Computed values

compound  space group  theory  remark  result
Ca$_2$PbCuF$_8$  P$\bar{1}$  r2SCAN  -  ΔE$_{hull}$ 64 meV per atom; E$_{coh}$ 4.66 eV per atom; ρ$_{calc}$ 4.91 g/cc; formation energy E$_f$ calculated with spin–orbit coupling (SOC) -3.136 eV per atom
RuRhGaSn  F$\bar{4}$3m  r2SCAN  metallic, and in good metals electrons carry most of the heat  bulk-to-shear modulus ratio 3.23; P-wave velocity V$_P$ 5.08 km s⁻¹; transverse speed of sound 2.38 km s⁻¹; average acoustic velocity 2.68 km s⁻¹; θ$_{Debye}$ 322 K; amorphous limit of the lattice thermal conductivity 0.90 W/(m K)